RhPdZnAl(110) slab (P4mm), 8.5-Å-thick slab; BLYP; electron work function: 4.26 eV
BaCuBi (I41md); r2SCAN meta-GGA; E_form: -0.64 eV atom⁻¹
CrZrCN (R3m), neutral point defect H_i, 28-atom simulation cell, with respect to the elemental phases; DFT (PBEsol) (remark: not the ground state; doubtful); formation energy: 0.66 eV
MgYSc4 (P4/mmm); HSE03; average DOS within approximately ±0.2 eV of the Fermi level: 1.287 states/eV per atom